Simulation summary

1. zinc blende CdTe (F-43m), biaxial ε∥ = -1%, (111) plane: DFT-r2SCAN energy relative to the unstrained cell 1.858 meV/atom, mean in-plane stress, positive in tension -0.735 GPa
2. LuInS2 (P63/mmc): LC-ωPBE calculated band gap 5.15 eV
3. NiAlGe (F-43m), at 16 GPa: N12 (remark: without LO-TO splitting) highest zone-center phonon frequency 352 cm-1
4. ordered In0.4Sc0.4Al0.2N (R3m): DFT-PBEsol lowest optical phonon at the zone centre (negative if imaginary) 92.62 cm⁻¹
5. MgIr2In (P4/mmm): vdW-DF2 formation energy -0.26 eV/atom
6. SrMgGaGe2 (I-4m2): DFT-PBEsol phonon-limited resistivity at 300 K 30.7 μΩ cm
7. YScCu2Ga2 (P-3m1), at 6 GPa: DFT-r2SCAN density of states within about 0.2 eV of the Fermi level 0.376 states/eV per atom
8. HfNbCu (P4/nmm): PET-MAD-S 1.6 (machine-learned potential) shear modulus (Hill average) 45.95 GPa, Young's modulus (Hill average) 122.8 GPa, elastic constant C11 161.3 GPa, elastic constant C12 105.2 GPa, elastic constant C13 99.57 GPa, elastic constant C33 201.3 GPa